DFT results

Calculations on the reaction Ru(EtCp)2 → C14H17Ru* + H* (by C-H scission; Ru(EtCp)2 = bis(ethylcyclopentadienyl)ruthenium) at a full inhibitor layer of (tert-butyl)(dimethylamino)dimethylsilane (bound by SiMe2(tBu)(NMe2) → SiC8H20N* + ½ H2; 1.9 per nm²), less one molecule per cell, on bare Ru(0001) (1.57 nm² cell) with optB88-vdW//r2SCAN+rVV10 (remark: not checked against measurements; an unconfirmed saddle; the inhibitors move aside, over an unknown barrier) yield a ΔE‡ relative to the separated reactants of -1.14 eV, a barrier height measured from the adsorbed state of 0.38 eV and a change in transition-state energy on inhibition, inhibited minus uninhibited, most favourable site on each surface of 0.53 eV.
Calculations on H2 adsorbed on a full inhibitor layer of ethanethiol (bound by EtSH → C2H5S* + ½ H2; 6.1 per nm²) on clean W(110) surface (lateral cell area: 1.48 nm²) with RPBE//r2SCAN+rVV10 (remark: r2SCAN+rVV10 missed its lab check on layers' densities and losses) yield an adsorption energy for molecular (undissociated) adsorption, negative if favourable of -0.01 eV.
With transition-state theory on rev-vdW-DF2//r2SCAN+rVV10, we obtain for the reaction [C4H9S]* + GaCl3 → Cl* + [C4H9S]GaCl2 at a full inhibitor layer of butanethiol (bound by BuSH → C4H9S* + ½ H2; 5.6 per nm²), less one molecule per cell, on bare TiN(100) surface (lateral cell area 1.78 nm², under 10 Pa of gas) (remark: not checked against measurements; from a constrained structure, not a true saddle; in the adsorbed product the ligand only bridges to the surface; the reference layer relaxed to a lower form; the top may be a constrained point on the way into the layer; with estimated vibrations) a lg(k_rev/s⁻¹), T = 250 °C of 1.4.
Calculations on the reaction Ru(dmbd)(CO)3 → Ru(dmbd)(CO)2* + CO (Ru(dmbd)(CO)3 = tricarbonyl(2,3-dimethylbutadiene)ruthenium) on amorphous HfO2 with 6.7 OH per nm² (1.19 nm² cell) with ωB97M-V//r2SCAN+rVV10 (remark: not checked against measurements; one patch of a glass that a learned potential made) yield a reaction energy from the separated reactants to the separated products, with the surface annealed of 0.00 eV.
Calculations on (cyclopentadienyl)trimethoxohafnium adsorbed on bare cubic-phase TaN(100) with a distortion (lateral cell area: 1.54 nm²) with RPBE//r2SCAN+rVV10 (remark: not checked against measurements; a structure isn't fully relaxed; its electronic state is in doubt; the ideal slab's distortion is peculiar to this cell) yield an adsorption energy for molecular (undissociated) adsorption, negative if favourable of -1.28 eV.
Calculations on the reaction Ru(acac)(CO)2* + H2 → RuH(CO)2* + Hacac on Cu2O(100) with 5.6 bridging OH per nm² (a model of copper's native oxide), carrying the product of O-H* + Ru(acac)2(CO)2 → O-Ru(acac)(CO)2* + Hacac (lateral cell area 1.43 nm², under 10 Pa of gas) with transition-state theory on HSE06-D3(BJ)//r2SCAN+rVV10 (remark: not checked against measurements; a lower path may exist; the precursor's own reaction is doubtful; the reference surface relaxed to a lower form; the surface rearranged as it relaxed) yield an Arrhenius activation energy referenced to the adsorbed state at 250 °C of 1.34 eV, a base-10 logarithm of the unimolecular rate constant from the adsorbed state in s⁻¹ at 250 °C of -0.3, a lg(k_rev/s⁻¹), T = 250 °C of -1.9 and a log10 of the reaction probability at 250 °C of -7.5.
With transition-state theory on ωB97M-V//r2SCAN+rVV10, we obtain for bis(N,N'-diisopropylacetamidinato)manganese adsorbed on a full inhibitor layer of (dimethylamino)trimethylsilane (bound by SiMe3(NMe2) + H* → SiC3H9* + C2H7N; 2.8 per nm²), less one molecule per cell, on non-crystalline SiO2 with 4.1 surface OH groups per square nanometer (lateral cell area: 1.45 nm²) (remark: not checked against measurements; crowded by its periodic images; one patch of a glass that a learned potential made; the slab has a lower form; with estimated vibrations) an activation energy of non-dissociative desorption at 250 °C (Arrhenius) of 0.93 eV, a log10 of the molecular desorption rate constant in s⁻¹ at 150 °C of 8.9, a log10 of the molecular desorption rate constant in s⁻¹ at 250 °C of 11.0 and a log10 of the molecular desorption rate constant in s⁻¹ at 350 °C of 12.4.
Calculations on tricarbonyl(trimethylenemethane)ruthenium adsorbed on hydroxylated hexagonal La2O3(0001) slab with a surface OH concentration of 10.0 nm⁻² (lateral cell area: 1.20 nm²) with ωB97M-V//r2SCAN+rVV10 (remark: not checked against measurements; includes a rearrangement of the surface; the slab has a lower form; the surface has many forms, and lower ones may exist) yield an adsorption energy for molecular (undissociated) adsorption, negative if favourable of -0.75 eV.